DFT results

formula  symmetry  functional  result
PRh2Sr3  R-3c  r2SCAN  average interband contribution to Im(ε) in the 800–2500 nm range 5.7
Li4TcH6  C2/c  r2SCAN  hole effective density of states (Nv) at 300 K 4.6e+20 cm^-3; spacing between the uppermost valence band and the next one of like spin 0.00 eV; separation of the valence-band edges of the two spin channels 0.45 eV